Simulation summary

monoclinic Br2 Cl3 F5 Na8 Tl2 [Pm] was studied in BLYP, where its average electron effective mass equals 1.19 m0.
monoclinic Cd1 Nb2 O7 Zn1 [C2] was studied in DFT-PBE (remark: doubtful), where its average electron effective mass equals 1.09 m0.
Within DFT (LDA), Ga6As3PN2 [P1] is found to have an average electron effective mass of 0.09 m0.
A 2D sheet of hexagonal Mo1 S1 Se1 [P63mc] (2 layers) was studied in PBE+D3(BJ) (remark: doubtful), where its average electron effective mass equals 0.72 m0.
Within WC, TaNb3O10 [P1] is found to have an average electron effective mass of 1.32 m0.
Within LAK, rhombohedral Cd1 P1 Se3 [R-3] is found to have an average electron effective mass of 0.23 m0.
rhombohedral Al1 B2 Ga2 P5 [R3m] was studied in AM05, where its average electron effective mass equals 0.44 m0.
Within DFT (LDA), CaZrO3 [I4/mcm] is found to have an average electron effective mass of 0.87 m0.
A 2D sheet of rhombohedral Ge1 O3 Si1 [R-3] (1 layer) was studied in rev-vdW-DF2, where its average electron effective mass equals 1.25 m0.
orthorhombic As4 S4 Se1 Te1 [Imm2] was studied in PBEsol+D3 (remark: doubtful: it relaxed to a cell whose proportions differ from the given one's by over 8%), where its average electron effective mass equals 0.50 m0.
Within PBE+D3(BJ), a 2D sheet of monoclinic S1 Sb6 Te8 [C2/m] (1 layer) is found to have an average electron effective mass of 0.11 m0.
Mg2Cd2ZnHg3Te8 [Cm] was studied in DFT-PBE, where its average electron effective mass equals 0.04 m0.
Cr2Cl3Br3 [R3] was studied in DFT (LDA) (remark: doubtful), where its average electron effective mass equals 2.23 m0.
Within rev-vdW-DF2, a 2D sheet of monoclinic I4 Mg1 Zn1 [P2/m] (2 layers) is found to have an average electron effective mass of 0.38 m0.
Within r2SCAN+D3(BJ), a 2D sheet of monoclinic Br2 Nb1 S1 Se1 [C2/m] (2 layers) is found to have an average electron effective mass of 0.99 m0.
Within DFT-r2SCAN, monoclinic Ge1 N4 Sn2 [P21/m] is found to have an average electron effective mass of 0.15 m0.